Compound	Space group	Case	Method	Remark	Result
Sc<sub>2</sub>CuAgS<sub>4</sub>	I-42m, tetragonal	-	r2SCAN+D3(BJ)	-	electron band mass 1.45 m_e
Sn<sub>2</sub>AsS	R-3m, rhombohedral	uniaxial [11-20] strain of -3.6%	hybrid DFT (HSE06)	-	lowest optical phonon frequency at Γ (imaginary shown as negative) -62.87 1/cm
PtAg5	P-6m2	-	r2SCAN-L	-	cell volume per atom 17 Å3/atom
CaCu<sub>2</sub>SiS<sub>4</sub>	I-42m, tetragonal	-	DFT (r2SCAN)	-	density 3.435 g/cc; average nearest-neighbour interatomic distance 2.257 Å; unit-cell parameter a 5.896 Å; c-axis lattice parameter 8.997 Å; ⟨d⟩ from the Ca site to its 4 NNs 2.755 Å
AuLuO<sub>2</sub>	P6<sub>3</sub>/mmc, hexagonal	-	DFT-PBEsol	-	directional harmonic mean hole mass ⟨1/m<sub>h</sub>*⟩⁻¹ 0.643 m_e; VRH shear modulus G 31.37 GPa; modulus of elasticity (Hill average) 87.25 GPa; single-crystal elastic constant C11 184.8 GPa; single-crystal elastic constant C12 68.30 GPa
PbSn<sub>2</sub>Si	P3m1, trigonal	-	DFT (LDA)	-	cell volume per atom 31 Å3/atom
AgLaOSe	P4/nmm, tetragonal	uniaxial [001] strain of -1%	DFT-PBEsol	doubtful	ε(0) 22
CaYTeSe	Cm	-	hybrid DFT (HSE06)	-	calculated energy gap 0.0 eV
VBaN<sub>3</sub>	Cmcm, orthorhombic	-	N12	-	ΔE<sub>f</sub> -0.7 eV/atom
In<sub>2</sub>CuAgAu<sub>2</sub>	C2, monoclinic	-	hybrid DFT (HSE06)	-	D(E) averaged from about 0.2 eV below to about 0.2 eV above E<sub>F</sub> 0.227 states/eV per atom
Li<sub>2</sub>NaRbSe<sub>2</sub>	P4mm, tetragonal	-	PET-OMat-S (machine-learned potential)	-	lowest optical phonon frequency at Γ (imaginary shown as negative) 65.44 1/cm
TlSiTe3	P-31m	-	rVV10	-	calculated energy gap 0.0 eV